First-principles data

compound & symmetry & case & method & remark & energy of substitution [eV] \\
\hline
LiC & #71 & phosphorus replacing carbon, site fraction 1/16 & MACE-MPA-0+D3(BJ) (machine-learned potential) & - & 0.7 \\
zincblende aluminum phosphide & - & zinc replacing aluminum, site fraction 1/27 & DFT-PBE & - & 1.6 \\
calcite-type aluminum orthoborate & - & tin replacing aluminum, site fraction 1/8 & SevenNet-0 (machine-learned potential) & - & 5.1 \\
Li$_{2}$InGa$_{2}$As & #156 & silicon replacing gallium (next to 1 As, 3 In and 3 Li), site fraction 1/12 & DFT-PBE & doubtful: it includes the strain energy of another functional's geometry & 0.4 \\